Simulation summary

According to PBEsol+D3, orthorhombic Cu2GeS4Zn (#39) (remark: doubtful: it includes the strain energy of another functional's geometry) has an energy difference ΔE with respect to the I-4 ordered configuration of 8.887 meV atom⁻¹.
According to DFT (r2SCAN), Ba3Ag2Sb4 (C2/m) has a length of lattice vector a of 12.75 Å, a unit cell dimension b of 5.013 Å, a lattice parameter c of 9.637 Å, a theoretical density of 6.140 g cm⁻³, a mean nearest-neighbor separation of 3.033 Å and a conventional unit cell angle β of 101.9 deg.
At the PET-MAD-S 1.6 (machine-learned potential) level, Ta2NbW5 (Cmmm) shows a K_0 of 192 GPa.
According to vdW-DF-cx, tetragonal Ge2Lu2O7 has an effective mass of electrons of 0.40 m_0.